Computed values

Q: What does DFT-r2SCAN give for TiMo₃As₄ (space group #6)?
A: The bulk modulus is 159 GPa.

Q: What does a hydrogen-like model (on r2SCAN+rVV10's band mass) give for the point defect Cuᵢ in CdGaSbTe (space group #160) (remark: a hydrogen-like estimate)?
A: The defect's donor level, below the conduction-band bottom is 0.00 eV and the defect's deepest level, from the nearer band edge is 0.00 eV.

Q: What does DFT-HSE06 give for AgMgGaSe₃ (space group #8)?
A: The net moment is 0.00 μB/atom.

Q: What does r2SCAN+rVV10 give for a (101)-oriented surface of ZrZnAl₂ (space group #123)?
A: The surface energy is 2.09 J/m2.